Computed values

compound; symmetry; system; functional; longest C bond length in the first coordination shell [Å]; average Poisson strain [%]
orthorhombic ZrSi₂C₃; No. 44; -3% axial strain in the [010] direction; HSE06; 2.138; 1.074